Simulation summary

compound & case & functional & remark & result \\
\hline
bare monoclinic HfO2(001) & ordered monolayer of the thiol C18H38S (R-SH → RS* + H*, R = octadecyl, H* on a surface anion) & r²SCAN+rVV10 on rev-vdW-DF2 geometries & not checked against measurements; a small difference, which magnifies errors; at one density or more, includes a rearrangement of the surface & reaction energy ΔE_r per molecule inserted into the monolayer (from 2.53 to 3.79 molecules/nm², negative if downhill) -3.4 eV \\
clean Cu(111) & inhibitor layer of benzenethiol (bound by PhSH → C6H5S* + ½ H2), 1.48 nm² supercell & rev-vdW-DF2//r²SCAN+rVV10 & r2SCAN+rVV10 missed its lab check on layers' densities and losses & mean reaction energy of the molecules added between 4 and 4.7 per nm² -0.91 eV \\
SiOCH model surface of methylated a-SiO2 (2.8 Si-CH3/nm², 1.4 OH/nm²) & inhibitor layer of HCOOH (bound by HCOOH + OH* → CHO2* + H2O), 1.45 nm² supercell & HSE06-D3(BJ)//r²SCAN+rVV10 & r2SCAN+rVV10 missed its lab check on layers' densities and losses; another form might fill its gaps; one patch of a glass that a learned potential made; the full layer is unfavourable at 200 °C and 100 Pa; the slab may have a lower form & mean reaction energy of the molecules added between 0.7 and 1.4 per nm² 0.55 eV \\
bare W(110) & ordered monolayer of the thiol C11H22S (R-SH → RS* + ½ H2, R = undec-10-enyl) & optB88-vdW on rev-vdW-DF2 geometries & not checked against measurements; a small difference, which magnifies errors & reaction energy ΔE_r per molecule inserted into the monolayer (from 3.54 to 4.04 molecules/nm², negative if downhill) -2.8 eV; reaction energy ΔE_r per molecule inserted into the monolayer (from 4.04 to 4.72 molecules/nm², negative if downhill) -3.7 eV \\
pristine α-Al2O3(0001) & ordered monolayer of the phosphonic acid C11H23O3P (R-PO(OH)2 → RPO3H* + H*, R = undec-10-enyl, H* on a surface anion) & rev-vdW-DF2 & not checked against measurements; a small difference, which magnifies errors; at one density or more, protons moved, so the layer isn't quite the equation's product; at one density or more, includes a rearrangement of the surface & reaction energy ΔE_r per molecule inserted into the monolayer (from 2.56 to 3.41 molecules/nm², negative if downhill) -2.3 eV; reaction energy ΔE_r per molecule inserted into the monolayer (from 3.41 to 5.11 molecules/nm², negative if downhill) -3.9 eV \\